At the r2SCAN meta-GGA level, Ti3Ca2O8 (R-3m, no. 166) shows a computed band gap of 2.82 eV. At the a learned potential, at 300 K with vibrations, on a structure that the potential relaxed and DFT didn't level, ZrScGe2 (Cmcm, no. 63) shows a volume at 300 K with vibrations by a learned potential of 19.67 Å³ per atom. According to r2SCAN meta-GGA, CuPt2LiH (P4/mmm, no. 123) has an energy of formation of -0.35 eV/atom. According to r2SCAN with the coupling to phonons, Tl5Se4 (P-3m1) has a Sommerfeld coefficient γ in r2SCAN of 9.39 mJ/(mol K²). At the r2SCAN+rVV10 level, IrPd5Te4 (C2, no. 5) shows a computed band gap of 0.00 eV. At the r2SCAN meta-GGA level, AlYLa2 (Cmcm, no. 63) shows a volume of 29.7 Å³/atom. At the r2SCAN meta-GGA level, Zr3P2Te (P63/mmc) shows an energy of formation of -1.36 eV/atom. At the r2SCAN meta-GGA level, Li5MgSe (P4/mmm) shows a largest atomic moment of 0.02 μB, a magnetisation of 0.02 T and a size of the spin polarisation at Fermi level of 48 %. At the r2SCAN, of the electrons alone, at long wavelengths level, Ti4La4CaO15 (P-3c1, no. 165) shows a refractive index of 2.347 and a birefringence of 0.121. At the r2SCAN meta-GGA level, LiY2CBi (P4/mmm, no. 123) shows an energy of formation of -0.63 eV/atom. According to r2SCAN meta-GGA, ScBi2Li3S6 (P-3m1, no. 164) has a volume of 20.3 Å³/atom. At the r2SCAN+rVV10 level, BiPtBa (P63/mmc, no. 194) shows a least plasma energy over polarisations of 1.23 eV, a share of sunlight that a flat surface absorbs of 53 % and a mean absorption of a small sphere in water from 400 to 700 nm of 23.3 μm² per μm³. At the r2SCAN meta-GGA level, Rh2YB6 (Immm, no. 71) shows a computed band gap of 0.00 eV. At the r2SCAN with independent particles and HSE06's gap, where absorption reaches 1 per μm level, GeS2 (Cmc21, no. 36) (gap: HSE06, wavelength: 589, thickness: 500) (remark: 0.41 eV above the gap) shows a photon energy at which absorption reaches 1 per μm of 2.83 eV. At the r2SCAN meta-GGA level, Cu8Li15Si8 (R3m, no. 160) shows a density of 3.67 g/cm³, an energy above competing phases of 13 meV/atom, a cohesive energy of 3.24 eV/atom and a states at Fermi level of 0.23 per eV per atom. At the r2SCAN meta-GGA level, Zn2Au5MgPr2 (R-3m, no. 166) shows a density of 11.36 g/cm³, an energy above competing phases of 54 meV/atom and a states at Fermi level of 0.56 per eV per atom. At the r2SCAN meta-GGA level, PtRhO4 (Cmmm) shows an energy of formation of -0.78 eV/atom. According to HSE06 hybrid DFT, Bi3LaO4Cl4 (Amm2, no. 38) has a net moment of 0.00 μB/atom. At the a learned potential level, Rh2LiP (Fm-3m, no. 225) (pair: Li P) shows a cost of the cheapest exchange of two atoms by a learned potential of 2.03 eV and a height of the lowest other order in a small cell by a learned potential of 50 meV per atom. At the HSE06 hybrid DFT level, CuGa2Si2As5 (P1) shows an energy of formation of -0.25 eV/atom. At the HSE06 hybrid DFT level, BeCN2 (I-4m2) shows a computed least direct gap of 5.52 eV. At the r2SCAN meta-GGA level, MgS2C2N2 (P21/c, no. 14) shows an electronic permittivity of 3.06, a lowest optical vibration at Γ of 68 cm⁻¹ and a highest vibration at Γ, with the longitudinal shift of 2227 cm⁻¹. According to PBEsol, quasi-harmonic to first order, Ru2CaP2 (I4/mmm, no. 139) has a mean linear thermal expansion at 300 K by PBEsol of 11.2 10⁻⁶/K, a mean linear thermal expansion from 300 to 1000 K by PBEsol of 11.9 10⁻⁶/K, a mean Grüneisen parameter at 300 K by PBEsol of 1.58 and a thermal pressure coefficient at 300 K by PBEsol of 3.70 MPa/K. According to r2SCAN with independent particles and HSE06's gap, at 589 nm, Hg2Mo2O7 (P-1) has a birefringence at 589 nm, if that lies below the direct gap of 0.417 and a refractive index at 589 nm, if that lies below the direct gap of 2.26.